Ir₂CoFe₃ (P3̄m1) by DFT-r2SCAN => heat of formation -0.17 eV per atom